First-principles data

gaseous AlHF2, name: difluorohydridoaluminium by binary-encounter-Bethe (BEB) theory on Hartree-Fock orbitals with an ωB97M-V threshold (remark: not checked against measurements) → total electron ionization cross section at 15 eV 0.150 Å², total electron ionization cross section at 20 eV 0.803 Å², total electron ionization cross section at 30 eV 2.33 Å², total electron ionization cross section at 50 eV 3.79 Å², total electron ionization cross section at 70 eV 4.33 Å², total electron ionization cross section at 100 eV 4.50 Å²
gaseous HNO3, name: nitric acid by binary-encounter-Bethe (BEB) theory on Hartree-Fock orbitals with an ωB97M-V threshold (remark: not checked against measurements) → total electron ionization cross section at 15 eV 0.144 Å², total electron ionization cross section at 20 eV 0.841 Å², total electron ionization cross section at 30 eV 2.42 Å², total electron ionization cross section at 50 eV 4.27 Å², total electron ionization cross section at 70 eV 5.06 Å², total electron ionization cross section at 100 eV 5.40 Å²
gaseous TeO3, name: tellurium trioxide by binary-encounter-Bethe (BEB) theory on Hartree-Fock orbitals with an ωB97M-V threshold (remark: not checked against measurements) → total electron ionization cross section at 15 eV 0.354 Å², total electron ionization cross section at 20 eV 1.72 Å², total electron ionization cross section at 30 eV 4.09 Å², total electron ionization cross section at 50 eV 6.38 Å², total electron ionization cross section at 70 eV 7.18 Å², total electron ionization cross section at 100 eV 7.36 Å²